Calculated properties

- beta-Si3N4, nearest-neighbor H_{i}–P_{Si} pair, charge +1, spin 1/2, about C1 symmetry, nucleus: N with 1 P at 1.66 Å and 2 Si at 1.79 Å, 2.47 Å from the atom with the most spin: PBEsol on HSE06 geometries (remark: this charge is never the stable one) isotropic ¹⁴N hyperfine coupling a 3.29 MHz, axial ¹⁴N hyperfine coupling b (A∥ = a + 2b) 2.14 MHz, quadrupole coupling eQVzz/h of ¹⁴N -2.95 MHz, net spin on the atom (in its Voronoi cell) 0.036 electrons
- P_Mo in MoSi2(112) (tetragonal, Si-terminated, site depth 5.0 Å): BEEF-vdW on rescaled rev-vdW-DF2 geometries (remark: the same calculation in rev-vdW-DF2 missed its lab check on pure metals) substitution energy (P taken from gaseous PH3 minus 3/2 H2, Mo returned to solid Mo) 4.46 eV
- aqueous species Zn(C5H7O2)(H2O)4⁺, octahedral, singlet, ligand bound by 2 carbonyl O; ligand, in any protonation state: acetylacetonate: ωB97M-V/SMD//B3LYP-D4 with 12 explicit outer waters total intrinsic atomic orbital charge on the outer waters 0.23 e
- sapphire (Al2O3), point defect Fe_{i}, [defect] = 1×10²⁰ cm⁻³, q = +2, ignoring scattering from mobile carriers: HSE06 (partly with r2SCAN force constants) + T-matrix and Boltzmann transport (remark: the same calculation in r2SCAN missed its lab check on dopants that give free carriers; the defect's scattering is probably a little low) mean phonon-defect scattering rate from the force-constant change alone (2 THz) 0.83 ns⁻¹, mean phonon-defect scattering rate from the force-constant change alone (3 THz) 4.3 ns⁻¹, mean phonon-defect scattering rate from the force-constant change alone (4 THz) 14 ns⁻¹, mean phonon-defect scattering rate from the force-constant change alone (6 THz) 100 ns⁻¹, mean phonon-defect scattering rate from the force-constant change alone (8 THz) 170 ns⁻¹, mean phonon-defect scattering rate from the force-constant change alone (12 THz) 190 ns⁻¹
- wz-GaN with a cation-site Sc concentration of 33.3%, (0001)-oriented film at -1% biaxial strain, single Ga32Sc16N48 special quasirandom structure: LDA (remark: not checked against measurements) electromechanical coupling kt² 6.8 %
- AlRu [Pm-3m, No. 221], uniaxial tension along [100] superimposed on a constant hydrostatic tensile stress of 2 GPa, other stress components relaxed, stress and strain relative to the hydrostatic state: r2SCAN transverse strain (perpendicular to the load and to [010], at 15% tensile strain) -3.9 %, transverse strain (perpendicular to the load and to [010], at 16.4% tensile strain) -4.3 %, transverse strain (perpendicular to the load and to [010], at 17.5% tensile strain) -4.7 %, transverse strain (perpendicular to the load and to [010], at 18.1% tensile strain) -4.9 %, transverse strain (perpendicular to the load and to [010], at 18.8% tensile strain) -5.2 %, transverse strain (perpendicular to the load and to [010], at 20% tensile strain) -5.7 %
- a-InGaZnO4 (low density, 5.53 g/cc), O atom (neighbours Ga at 1.93 Å (which has 4 O), Zn at 2.01 Å (4 O), Zn at 2.08 Å (4 O), In at 2.18 Å (5 O); 2.56 Å from the defect) at an O vacancy holding two H (charge 0; as two H on metals; the missing O was bonded to 3 In and 1 Ga; nearest metals Ga at 1.9 Å, In at 2.3 Å, In at 2.4 Å, In at 2.8 Å and In at 3.6 Å): r2SCAN (remark: not checked against measurements; a learned potential made the glass; includes a lasting rearrangement of the glass; with the core hole its sign may differ) initial-state O 1s binding-energy shift (relative to its element's mean in the defect-free film) -0.18 eV, initial-state O 1s binding-energy shift (relative to the same atom without the defect) -0.80 eV
- AB-type thermal ALD of Ru on the Ru(0001) surface (A = Ru(cymene)(TMM), B = CH3CH2OH), doses: 10 Pa for 2 s then 100 Pa for 10 s, with 5 s purges, cymene: p-cymene, tmm: trimethylenemethane: a mean-field microkinetic model on RPBE//rev-vdW-DF2 (worse than guessing on published processes) (remark: this model missed its lab check; the model has no sink for the precursor's carbon, so any that stays limits growth; no growth of Ru; that may be false, as this functional puts deposition too far uphill) net Ru growth per cycle (100 °C) 0.00 atoms/nm², net Ru growth per cycle (200 °C) 0.00 atoms/nm², net Ru growth per cycle (300 °C) 0.00 atoms/nm², net Ru growth per cycle (400 °C) 0.00 atoms/nm²
- ZrCp(NMe2)3 adsorbed on α-cristobalite SiO2(101) with 4.9 single silanols per nm², 0.61 intact molecules per nm²: ωB97M-V//r2SCAN+rVV10 (remark: the same calculation in r2SCAN+rVV10 missed its lab check; at best metastable, as a reacted form is lower in r2SCAN+rVV10) adsorption energy (negative if bound) -1.10 eV
- H⁻ formation from gaseous GeH(NH2)3 by electron-induced ion-pair dissociation, leaving Ge(NH2)3⁺: PBE0-D3(BJ)//ωB97X-D3(BJ) (remark: not checked against measurements) thermochemical threshold energy at 0 K 8.77 eV
- clean TiN(100) surface, reaction [C4H12NSi]* + Hf(NMe2)4 → NMe2* + [C4H12NSi]Hf(NMe2)3* (Hf(NMe2)4 = tetrakis(dimethylamido)hafnium) at a full inhibitor layer of bis(dimethylamino)dimethylsilane (bound by SiMe2(NMe2)2 → SiC4H12N* + C2H6N*; 1.1 per nm²), 1.78 nm² supercell, gas pressure 10 Pa: transition-state theory on optB88-vdW//r2SCAN+rVV10 (remark: not checked against measurements; a higher saddle may lie on the way; an unconfirmed saddle; other bonds change too; with estimated vibrations) Arrhenius activation energy of the reaction from the adsorbed state (250 °C) 2.56 eV, log10 of the rate constant of the reaction from the adsorbed state in s⁻¹ (250 °C) -16.8, log10 of the reverse rate constant in s⁻¹ (250 °C) 4.1, log10 of the forward rate per site in s⁻¹, ignoring the reverse reaction (250 °C) -23.3
- near-interface oxygen vacancy in a-Al2O3/a-In3GaZn2O8, at a depth of 0.1 Å in amorphous In3GaZn2O8 from interface 1, with 1 Al, 1 Ga and 1 In nearest neighbors: HISS (remark: one site in one model; a metastable level in HSE06; the glass itself may hold the carrier; the same calculation in HSE06 missed its lab check) transition level above valence band of amorphous In3GaZn2O8 (+1/0) 2.88 eV
- gaseous BH(OMe)2, name: dimethoxyborane: CCSD(T)//ωB97X-D3(BJ) (remark: not checked against measurements) vertical ionization energy 10.89 eV, adiabatic ionization energy 10.41 eV
- bare NiAl(110), etch step HCl(g) → Cl (on 1 Al and 2 Ni) + H (on 1 Al and 1 Ni) (HCl breaking its H-Cl bond), 0.92 nm² cell: r2SCAN+rVV10 (remark: not checked against measurements) activation barrier (from the adsorbed state) 0.14 eV, transition-state energy (relative to the separated reactants) -0.10 eV, reverse barrier 1.29 eV
- magnesium- and tin-codoped wurtzite AlN, with 4.17% and 4.17% of cation sites occupied, respectively, no applied stress, one quasirandom Al44Mg2Sn2N48 supercell, single-domain homogeneous reversal by way of the h-BN-type structure: LDA (remark: the same calculation in r2SCAN+rVV10 missed its lab check; real films switch at far lower fields) intrinsic coercive field from the path's steepest slope (forward) 27.1 MV/cm, intrinsic coercive field from the path's steepest slope (backward) 27.0 MV/cm
- HCl adsorbed on the Si-terminated C54 TiSi2(111) surface: rev-vdW-DF2 Cl-H bond length within the adsorbate 1.31 Å
- gaseous Ta(NH2)2⁺, triplet, cation of: diamidotantalum: B2GP-PLYP-D3(BJ)//ωB97X-D3(BJ) (remark: the singlet is spin-contaminated, so the true gap may differ much; a ground state's spin is unsure) electronic energy of the singlet relative to the triplet 0.07 eV
- the aqueous cleavage of the Si-C bond of Si(OH)3-CH2CH2SiH3 (a cluster model of SiC or SiCO) by acid hydrolysis with H3O⁺, 3 further explicit waters, etchant at 1 mol/L, dissociative path: r2SCAN-D4/SMD//B3LYP-D4 (remark: this method missed its lab check; probably too high, as the hydronium must stay beside the bond) Gibbs energy barrier at 25 °C (largest rise from the reactants or any minimum reached first) 174.5 kJ/mol, log10 of the Eyring rate per bond in s⁻¹ (25 °C, 1 mol/L of etchant) -17.8
- a-SiN:H with 20 at.% H (Si44N62H26 model), reaction Si-N + H2O → Si-OH + H-N of one molecule with one Si-N bond, one Si–N bond (1.74 Å, chosen for a low saddle-point energy), Si under attack 4-fold coordinated by N, leaving N shared by 1 H and 2 Si at 115° and 124° to the bond: rev-vdW-DF2 on r2SCAN+rVV10 geometries (remark: barely checked against measurements; the glass is a bond-switching model; probably about 0.2 eV too low, to judge by coupled cluster on molecules; the attacked bond doesn't fully break) transition-state energy (relative to the free gas and the empty glass) 0.28 eV
- the gas-phase reaction SiMeF3 → SiF3 + Me: a collision-limit estimate on CCSD(T)//PBE0-D3(BJ) (remark: not checked against measurements) log10 of an upper bound on the high-pressure rate constant in s⁻¹ (200 °C) -28.5, log10 of an upper bound on the high-pressure rate constant in s⁻¹ (300 °C) -20.3, log10 of an upper bound on the high-pressure rate constant in s⁻¹ (400 °C) -14.6
- SiCl4 on Si(100)-(2×1) where every dimer carries one NH2 on one atom and one H on the other, the NH2 always on the same side of the row, 0.85 intact molecules per nm²: CCSD(T)-corrected RPA+rSE//r2SCAN+rVV10 (remark: not checked against measurements) adsorption energy (negative if bound) -0.39 eV
- a-InGaZnO (In:Ga:Zn = 2:2:1), In atom (with a share of the trapped electrons; neighbours O at 2.11, 2.14 and 2.15 Å; nearest metal Zn at 2.52 Å; 3.75 Å from the defect) at interstitial H (charge -1; as a hydroxyl; nearest metals Ga at 2.7 Å, Zn at 2.7 Å, In at 2.9 Å, In at 2.9 Å and In at 3.1 Å): r2SCAN (remark: not checked against measurements; a learned potential made the glass; metals trap two of the electrons, and in HSE06 such forms are almost never as stable as charge +1; without the cell's charged background, about 0.2 eV higher per unit of positive charge; with the core hole its sign may differ) initial-state In 1s binding-energy shift (relative to its element's mean in the defect-free film) 0.05 eV, initial-state In 1s binding-energy shift (relative to the same atom without the defect) 0.01 eV
- beta-SiC, point defect N_{C}: r2SCAN Bader charge of the N atom (defect charge +1) -2.37 e
- rutile-structured TiO2 with Ti-site Zr substitution (1 in 8 f.u.), (110) film at -2% biaxial strain, space group Imm2: LDA (remark: not checked against measurements; for one orientation of the dopants) strain energy relative to the stress-free cell 42.6 meV per formula unit, mean in-plane stress (positive if tensile) -11.7 GPa